Formula; Case; Theory; Net Bader charge on the adsorbate [e]; Vacuum level shift on adsorption [eV]
CO2 adsorbed on Ge(100)-(2×1) with one OH and one H per dimer, all OH on the same side of the row; adsorbed without dissociation, 0.78/nm²; r2SCAN+rVV10; -0.03; 0.11